{"compound": "ordered Cs0.5Na0.5InSi", "space_group": "P4mm", "method": "HSEsol", "theoretical energy gap [eV]": 0.0}